Calculated properties

Within MS0, Cu2AlS3 [Cm] is found to have a density of states within about 0.4 eV of the Fermi level of 0.539 states/eV per atom.
In6P3SbAs2 [C2/m, No. 12] was studied in DFT (PBEsol), where its density of states within about 0.4 eV of the Fermi level equals 0.453 states/eV per atom, its shear modulus (Hill average) equals 30.64 GPa, its Young's modulus (Hill average) equals 80.66 GPa, its highest zone-centre vibration of the computed cell equals 263.0 cm⁻¹, its Poisson's ratio (Hill average) equals 0.316 and its longitudinal speed of sound in a polycrystal equals 4.172 km/s.
Within vdW-DF-cx, CrIr2 [C2/m] is found to have a density of states within about 0.4 eV of the Fermi level of 1.015 states/eV per atom and a largest spin moment on one atom of 0.822 μB.
MoAu5 [C2/m] was studied in DFT (LDA), where its density of states within about 0.4 eV of the Fermi level equals 0.699 states/eV per atom, its spin polarisation near the Fermi level equals 6.55 % and its largest spin moment on one atom equals 0.361 μB.
Within MS-B86bl, MoTaNbC3 [P-3m1] is found to have a density of states within about 0.4 eV of the Fermi level of 0.411 states/eV per atom.
intermetallic Co2Ni2GaHg3 [Fmmm, No. 69] was studied in r2SCAN+rVV10, where its density of states within about 0.4 eV of the Fermi level equals 0.601 states/eV per atom, its spin polarisation near the Fermi level equals -25.25 % and its largest spin moment on one atom equals 1.681 μB.
Within HSE12, Co4NiPd3Si4 [I-42m] is found to have a density of states within about 0.4 eV of the Fermi level of 0.193 states/eV per atom, a spin polarisation near the Fermi level of 36.82 % and a largest spin moment on one atom of 1.838 μB.
the scandium cobalt iridium boride ScCoIr2B2 [Cccm, No. 66] (+2% biaxial strain parallel to (010)) was studied in PBEsol+SOC, where its density of states within about 0.4 eV of the Fermi level equals 0.486 states/eV per atom.
niobium(II) sulfide [P-6m2, No. 187] was studied in rev-vdW-DF2, where its density of states within about 0.4 eV of the Fermi level equals 0.616 states/eV per atom.
Within DFT (r2SCAN), ordered Ti2Mo0.5W0.5Al3 [C2/m, No. 12] (uniaxial [010] strain of +0.8%) is found to have a density of states within about 0.4 eV of the Fermi level of 0.576 states/eV per atom, an energy relative to the unstrained cell of 0.328 meV/atom and a uniaxial stress, positive in tension of 1.179 GPa.
the calcium nickel oxide CaNi4O8 [R-3m, No. 166] was studied in v2-sregTM, where its density of states within about 0.4 eV of the Fermi level equals 0.426 states/eV per atom, its spin polarisation near the Fermi level equals 26.18 % and its largest spin moment on one atom equals 1.538 μB.
Within r2SCAN+D3(BJ), HfSnTe4 [P-1] is found to have a density of states within about 0.4 eV of the Fermi level of 0.391 states/eV per atom.
Within DFT (r2SCAN), ScHfTi2Sb2 [I4mm] is found to have a density of states within about 0.4 eV of the Fermi level of 0.774 states/eV per atom.
Within DFT (r2SCAN), SnGe4C7 [P3m1, No. 156] is found to have a density of states within about 0.4 eV of the Fermi level of 0.164 states/eV per atom.
Within DFT (PBEsol), the yttrium scandium boride YScB4 [Pmma, No. 51] (periodic 2/2 multilayer) is found to have a density of states within about 0.4 eV of the Fermi level of 0.338 states/eV per atom, a shear modulus (Hill average) of 172.9 GPa, a Young's modulus (Hill average) of 395.1 GPa, a Poisson's ratio (Hill average) of 0.143, a longitudinal speed of sound in a polycrystal of 9.592 km/s and a transverse speed of sound in a polycrystal of 6.193 km/s.
Hf4TaW3Si4 [I-42m] was studied in DFT (PBEsol), where its density of states within about 0.4 eV of the Fermi level equals 0.487 states/eV per atom and its highest zone-centre vibration of the computed cell equals 375.5 cm⁻¹.
Within DFT (r2SCAN), the ruthenium cobalt nickel silicide RuCo2NiSi8 [P4/mmm, No. 123] (remark: doubtful) is found to have a density of states within about 0.4 eV of the Fermi level of 0.315 states/eV per atom.
the lanthanum gallium lead germanide La4Ga2Pb3Ge3 [C2, No. 5] was studied in r2SCAN+SOC, where its density of states within about 0.4 eV of the Fermi level equals 0.452 states/eV per atom.
Within DFT (PBEsol), intermetallic Ta5Pt [Cmmm, No. 65] is found to have a density of states within about 0.4 eV of the Fermi level of 0.808 states/eV per atom and a highest zone-centre vibration of the computed cell of 187.6 cm⁻¹.
ordered Ti2CoAl2.5Ga0.5 [I4/mmm, No. 139] was studied in hybrid DFT (HSE06), where its density of states within about 0.4 eV of the Fermi level equals 0.462 states/eV per atom, its spin polarisation near the Fermi level equals -8.42 %, its largest spin moment on one atom equals 1.099 μB and its energy of mixing from Ti2CoAl3 and Ti2CoGa3 in the P4/mmm structure equals -52.96 meV/atom.
Within WC, the yttrium platinum phosphide YPt3P [P4mm, No. 99] is found to have a density of states within about 0.4 eV of the Fermi level of 0.488 states/eV per atom.
Ta2W2S7Se [P3m1] was studied in r2SCAN+rVV10, where its density of states within about 0.4 eV of the Fermi level equals 0.416 states/eV per atom.
intermetallic Y6Pt3Al2Ga [C2, No. 5] was studied in HSE03, where its density of states within about 0.4 eV of the Fermi level equals 0.677 states/eV per atom.
Within optPBE-vdW, the hafnium iron sulfide HfFeS2 [P-31m, No. 162] (remark: not the ground state) is found to have a density of states within about 0.4 eV of the Fermi level of 0.724 states/eV per atom, a spin polarisation near the Fermi level of -40.75 % and a largest spin moment on one atom of 2.652 μB.
Within DFT (PBEsol), SrMgCdInSn [C2] is found to have a density of states within about 0.4 eV of the Fermi level of 0.272 states/eV per atom, a highest zone-centre vibration of the computed cell of 223.3 cm⁻¹ and an energy of mixing from SrMg2InSn and SrCd2InSn in the I4mm structure of -12.95 meV/atom.
Sr2Ir2SnSi [P4mm] was studied in DFT (LDA), where its density of states within about 0.4 eV of the Fermi level equals 0.545 states/eV per atom.
Within MS-B86bl, intermetallic SrCu3Ag2 [Imm2, No. 44] is found to have a density of states within about 0.4 eV of the Fermi level of 0.397 states/eV per atom and an energy of mixing from SrAg5 and SrCu5 in the F-43m structure of 51.14 meV/atom.
Within DFT (PBEsol), Ta3Ge2Sn [P3m1, No. 156] is found to have a density of states within about 0.4 eV of the Fermi level of 0.729 states/eV per atom.
rock salt gallium monotelluride was studied in OFR2, where its density of states within about 0.4 eV of the Fermi level equals 0.359 states/eV per atom.
Within r2SCAN+SOC, ordered Sn0.5Ge0.4Si0.1 [I-4, No. 82] is found to have a density of states within about 0.4 eV of the Fermi level of 0.028 states/eV per atom and an energy of mixing from Ge9Si and Sn9Si in the I-4 structure of 33.06 meV/atom.
Within rVV10, LaHfGa2 [Cmmm] is found to have a density of states within about 0.4 eV of the Fermi level of 0.819 states/eV per atom.
MoRe3Se2Te6 [P3m1, No. 156] was studied in DFT (LDA), where its density of states within about 0.4 eV of the Fermi level equals 0.699 states/eV per atom and its largest spin moment on one atom equals 0.002 μB.